Computed values

- gaseous Ta(OEt)5, name: pentaethoxotantalum: ωB97M-V//ωB97X-D3(BJ) (remark: not checked against measurements; the ion is at best metastable) EA (adiabatic) -0.07 eV, vertical detachment energy of the anion 0.76 eV
- AlN (wurtzite), In content 50% of cation sites, zero stress, single Al24In24N48 SQS, homogeneous polarization switching via the nonpolar h-BN-like phase: r²SCAN+rVV10 (remark: not checked against measurements) ferroelectric switching energy barrier 335.5 meV per formula unit, ΔE between final and initial polarization states, E_final − E_initial, with dopants kept on their original sites 1.3 meV per formula unit, spontaneous polarisation along c, taken as half the switched charge 120.1 μC/cm²
- P at the Σ13 (510)[001] symmetric tilt grain boundary in bcc Mo, substituting on the most open Mo site, one solute atom per 0.76 nm²: r2SCAN (remark: this method missed its lab check) energy change on moving the solute from a substitutional site in bulk Mo to the segregation site 0.41 eV
- molybdenum at the Σ5 (210)[001] symmetric tilt grain boundary in fcc rhodium, Rh-site substitution, d = 1.9 Å from the GB plane, GB area per solute 0.81 nm²: r2SCAN (remark: this method missed its lab check) energy change on moving the solute from a substitutional site in bulk Rh to the segregation site 0.10 eV
- clean Ir(111) surface, As atom (bonded to 3 Ir of the surface) of reacted AsH3 (split into As (on Ir) and 3 × H (on Ir)), surface concentration Γ = 0.98 nm⁻²: r²SCAN ΔSCF on r²SCAN+rVV10 geometries (remark: its lab check passed, but had no case like this; its calibration, in a metal, may not carry over; other products may be lower) E_B(As 3d5/2) (E_F = 0, calibrated to one experimental line) 40.65 eV
- polar o-ZrO2 with 6.25% of the cations replaced by Zn and 3.12% of the O sites left vacant as compensation, fully relaxed, one Zr30Zn2O62 special quasirandom structure (SQS), single-domain, x_1 along the long axis and x_3 along P, with P referenced to fluorite: r²SCAN+rVV10 (remark: not checked against measurements) elastic constant C44 67 GPa, elastic constant C55 68 GPa, elastic constant C66 88 GPa
- InGaZnO4 (amorphous), O atom (bonded to 3 In; 2.99 Å from the defect) at an O vacancy holding one H (charge -1; as H on metal; the missing O was bonded to 1 In, 1 Ga and 2 Zn; nearest metals Ga at 1.7 Å, Zn at 2.0 Å, Zn at 2.4 Å, In at 3.1 Å and Ga at 3.2 Å): r2SCAN (remark: not checked against measurements; a learned potential made the glass; it may ionize in a larger cell; metals trap two of the electrons, and in HSE06 such forms are almost never as stable as charge +1; without the cell's charged background, about 0.2 eV higher per unit of positive charge; with the core hole its sign may differ) initial-state O 1s core-level binding energy shift relative to the O average in the defect-free film -0.57 eV, initial-state contribution to the O 1s binding energy shift, referenced to the same atom with no defect present -0.29 eV
- clean Ru(0001) surface, NH3 adsorbed on a full inhibitor layer of aniline (bound by aniline → C6H6N* + ½ H2; 1.9 per nm²), simulation cell cross-section 1.57 nm²: r²SCAN+rVV10 d_min(N_molecule–Ru_surface) 2.18 Å, d_min(H_molecule–N_surface) 1.86 Å, Q_Bader(adsorbate) 0.11 e